* GaInSSe (R3m, rhombohedral), two-dimensional (2D) nanosheet, 2 layers: r²SCAN+D3(BJ) electron effective mass 0.18 m₀
* AlInK₂Te₄ (I4̄2m, tetragonal): PBE electron effective mass 0.31 m₀
* 3R-MoS2 (R3m), sheet, 1 layer: PBE+D3(BJ) electron effective mass 0.48 m₀
* Al4Ta3NbO16 (Immm): PBE electron effective mass 0.94 m₀
* CsRbNa4B2O6 (Pmm2): PBE electron effective mass 0.44 m₀
* BiSbSeTe₂ (R3m, rhombohedral), two-dimensional (2D) nanosheet, 2 layers: PBE+D3(BJ) electron effective mass 0.10 m₀
* hexagonal gallium(II) sulfide, two-dimensional (2D) nanosheet, 1 layer: vdW-DF2 electron effective mass 0.20 m₀
* ScNbO4 (Cmc21): r2SCAN (remark: doubtful) electron effective mass 1.56 m₀
* Mg2SnSiN4 (Pc): PBEsol electron effective mass 0.27 m₀
* Ba₂O₉SnSrZr₂ (P3m1, trigonal): PBE electron effective mass 0.83 m₀
* double perovskite La₂LiO₆Ta: vdW-DF-cx (remark: doubtful) electron effective mass 2.16 m₀
* Mo2S2SeTe (Cm), sheet, 1 layer: GLLB-SC (remark: doubtful) electron effective mass 0.71 m₀
* AlGaInO₆Sc (R3, rhombohedral): PBEsol electron effective mass 0.34 m₀
* Ge₄Mg₃O₁₂Zn (C2, monoclinic): PBEsol electron effective mass 0.33 m₀
* C₂SiZr (R3m, rhombohedral): PBE+rVV10L electron effective mass 0.49 m₀
* AlAs₂Ga₂Sb (Imm2, orthorhombic): PBEsol+D3(BJ) electron effective mass 0.04 m₀